Calculated properties

Y₂ZnSi₂ (Immm, #71) by PET-MAD-S 1.6 (machine-learned potential) → Hill shear modulus 55.76 GPa, E_VRH 133.0 GPa, Poisson's ratio (Voigt–Reuss–Hill average) 0.192, polycrystalline P-wave velocity 5.458 km/s, polycrystalline transverse sound velocity 3.368 km/s, Θ_D (elastic) 406.0 K